formula & space group & system & theory & remark & result \\
\hline
ZnO & - & $\mathrm{Sn_{Zn}}$–$\mathrm{H_{i}}$ complex, defect charge +1, Cs point symmetry & r²SCAN & - & length of the defect's H-O bond 0.974 Å; H···A distance (A = nearest acceptor faced by the defect H, here O) 2.091 Å; net spin magnetic moment 0 μB \\
hafnon (HfSiO$_4$) & - & $\mathrm{H_{i}}$ defect, defect charge +1, C1 point symmetry & RPBE at r2SCAN's lattice & - & length of the defect's H-O bond 1.008 Å; H···A distance (A = nearest acceptor faced by the defect H, here O) 1.8 Å \\
InGaZnO$_4$ & P2/m & $\mathrm{H_{i}}$–$\mathrm{O_{i}}$ complex, Ga/Zn row ordering, q = +1, point group C1 & PBEsol at r2SCAN's lattice & - & length of the defect's H-O bond 1.015 Å; H···A distance (A = nearest acceptor faced by the defect H, here O) 1.677 Å; oxygen–oxygen bond distance in the defect centre 1.444 Å \\
ordered Hf$_{0.5}$Zr$_{0.5}$O$_2$ & Pc & $\mathrm{Ti_{Hf}}$–$\mathrm{H_{i}}$ complex, C1-symmetric defect in the +1 charge state, polar orthorhombic host with alternating hafnium and zirconium (001) planes & RPBE at r2SCAN's lattice & - & length of the defect's H-O bond 0.977 Å; H···A distance (A = nearest acceptor faced by the defect H, here O) 2.082 Å \\
β-Ga$_2$O$_3$ & C2/m & $\mathrm{In_{Ga}}$–$\mathrm{H_{i}}$ complex, net charge +1, gallium site of coordination number 6, defect symmetry C1 & RPBE at r2SCAN's lattice & - & d(H–O) at the defect (80-atom host supercell, 1 k-point) 1.014 Å; H···O separation between the defect's hydrogen atom and the nearest acceptor it points towards in the 80-site cell with a single k-point 1.63 Å \\
monoclinic HfO2 & P21/c & Zr on Hf's site next to interstitial H, charge +1, C1 symmetry & r²SCAN & - & length of the defect's H-O bond 0.979 Å; H···A distance (A = nearest acceptor faced by the defect H, here O) 1.927 Å; net spin magnetic moment 0 μB \\
rutile (TiO$_2$) & - & $\mathrm{H_{i}}$ defect, defect charge +1, Cs point symmetry & PBEsol at r2SCAN's lattice & the perfect host has unstable modes in r2SCAN & length of the defect's H-O bond 0.995 Å; H···A distance (A = nearest acceptor faced by the defect H, here O) 2.046 Å \\
quartz (SiO$_2$) & P3$_2$21 & $\mathrm{B_{Si}}$–$\mathrm{H_{i}}$ complex, defect charge 0, C1 point symmetry & r²SCAN & - & length of the defect's H-O bond 0.967 Å; H···A distance (A = nearest acceptor faced by the defect H, here O) 2.249 Å; mean separation of the defect's boron atom from 3 neighbouring oxygen atoms 1.372 Å; net spin magnetic moment 0 μB \\
monoclinic ZrO$_2$ & P2$_1$/c & $\mathrm{Ca_{Zr}}$–$\mathrm{H_{i}}$ complex, defect charge -1, C1 point symmetry & PBEsol at r2SCAN's lattice & - & length of the defect's H-O bond 1.017 Å; H···A distance (A = nearest acceptor faced by the defect H, here O) 1.666 Å \\
bixbyite In2O3 & Ia-3 & Ga on In's site next to interstitial H, charge +1, C1 symmetry & r²SCAN & - & length of the defect's H-O bond 0.983 Å; H···A distance (A = nearest acceptor faced by the defect H, here O) 1.777 Å; net spin magnetic moment 0 μB \\
alpha-Al$_2$O$_3$ & R-3c & $\mathrm{H_{i}}$–$\mathrm{O_{i}}$ complex, defect charge -1, C1 point symmetry & r²SCAN & - & d(H–O) at the defect (80-atom host supercell, 1 k-point) 0.999 Å; H···O separation between the defect's hydrogen atom and the nearest acceptor it points towards in the 80-site cell with a single k-point 1.366 Å; ⟨d(O–Al)⟩ (defect O, 3 neighbors, 80-site cell, 1 k-point) 1.863 Å; net spin magnetic moment 0 μB \\